Simulation summary

Within PBE0@PBE, the (10-10) surface plane of wurtzite zinc sulphide (16.7 Å thick layer) is found to have a theoretical band gap of 4.03 eV. When bulk ZnS (2H, P63mc) is measured, the band gap is 3.91 eV (2 K, gap at Gamma).

The (010) surface plane of orthorhombic CdHgZnTe3 [#44] (6.9 Å thick layer) was studied in PBE, where its theoretical band gap equals 1.15 eV.